First-principles data

compound & space group & system & method & remark & result \\
\hline
orthorhombic CaPbGeO$_{4}$ & Fdd2 & - & r²SCAN & - & formation energy -2.15 eV/atom \\
AlB2-type NbB2 & P6/mmm & - & optB88-vdW & - & density of states within about 0.4 eV of the Fermi level 0.332 states/eV per atom \\
hexagonal Co$_{3}$PtNi$_{3}$ & P6$_{3}$/m & (0001)-oriented surface, slab thickness = 4.1 Å & HSE06 & - & theoretical band gap 0.00 eV \\
monoclinic Na$_{5}$InS$_{4}$ & P2$_{1}$/m & neutral vacancy on the Na sublattice (VNa) (site 3 of 4), 40-site supercell, all Δμ = 0 relative to the elemental phases & AM05 & doubtful: it includes the strain energy of another functional's geometry & formation energy 2.75 eV \\